Simulation summary

DFT (r2SCAN) gives TlInF4 (C2/c) an electron eff. mass (6° off the (100) normal) of 0.53 m_e, a conduction-band effective mass at 6° from the c axis of 0.60 m_e and a b-axis electron effective mass of 0.61 m_e.
r2SCAN+U+rVV10 gives cesium silver chromium chloride (CsAg2CrCl8) (P-1) an effective mass m_n* for electrons 11° away from [1−1−1] of 7.7 m_e and an effective electron mass at 19° to the b* axis of 16 m_e.